Within SCAN+rVV10, SrGe2Cl6 [C2/m] is found to have a volume of 26.2 Å³/atom.
Within MS-B86bl, Cs2K2OCl2 [I4/mmm] is found to have a me* of 0.47 m0.
Within DFT-PBEsol, La3Y3InGa2Ge3 [C2] (-1.5% biaxial strain in the (001) plane) is found to have a N(E) within ~0.4 eV of EF of 0.727 states/eV per atom, an E_strain of 5.494 meV atom⁻¹ and an average in-plane stress (tensile positive) of -2.419 GPa.
Within mBEEF, HfMnCuRh [F-43m] (on the lattice of HfMnIrRh) is found to have a magnetic moment per atom of 1.15 Bohr magnetons per atom.